DFT results

crystal, symmetry, system, functional, remark, result
Al6 As7 B1, R3m, (0001) in-plane biaxial strain of +2.25%, HSE06, -, volume per atom 22 Å^3/atom
CaAgSb, Pnma, +1.5% biaxial strain in the (001) plane, ωB97X, -, calculated min. direct gap 4.671 eV; median optical transition energy 7.422 eV
Al1 Br6 Ga1 Pb1, R3, uniaxial [11-20] strain of +0.5%, r2SCAN+D3(BJ), -, hole effective mass (harmonic mean over directions) 1.180 m_0; E_strain 0.017 meV/atom; σ_uniaxial (tensile > 0) 0.066 GPa
Fe1 Mg1 Se1, P-3m1, -, LDA, -, "near-Fermi-level density of states (DOS, window half-width ≈ 0.2 eV) 0.738 states/eV per atom; degree of spin polarisation around EF -64.25 %; maximum local spin moment 2.257 Bohr magnetons"
Al2 As1 In1 N2, P3m1, -, PET-OMAD-S (machine-learned potential), -, volume per atom 15 Å^3/atom
Ca2 Pt2 Zn1, Immm, -, PET-OMat-S (machine-learned potential), -, formation energy -0.9 eV atom⁻¹
Al1 Au2 Mg1, Fm-3m, -, r2SCAN, -, calculated electronic band gap 0.0 eV
C12H10Cl2HgN2O4, P-1, at 1 gigapascals, r2SCAN+D3(BJ)-ATM, doubtful, hole effective mass (harmonic mean over directions) 1.857 m_0
Hg2 In1 Li1 S2 Se2, P-4, -, r2SCAN, -, hole effective mass (harmonic mean over directions) 0.343 m_0
I3 Y1, -, nanosheet, PBEsol, -, me* 0.58 m_0
C1 Fe6 Ge2, P-62m, -, MACE-MPA-0 (machine-learned potential), -, lowest zone-centre optic mode frequency (negative when imaginary) 66.92 1/cm
ordered Sn0.5Si0.5O2, P312, (0001) in-plane biaxial strain of -3%, vdW-DF-cx, -, calculated electronic band gap 2.1 eV